[PBEsol on HSE06 geometries] HfZrO4 [Pc, #7], Ta(Hf), polar orthorhombic phase, Hf and Zr in alternate (001) planes, charge -1, spin 1, about C1 symmetry, nucleus: Hf with 7 O at 2.05 to 2.27 Å, 3.53 Å from the atom with the most spin (remark: hardly checked against measurements for such a metal; the isotropic part lacks core polarization): isotropic ¹⁷⁷Hf hyperfine coupling a = 5.63 MHz, axial ¹⁷⁷Hf hyperfine coupling b (A∥ = a + 2b) = 0.27 MHz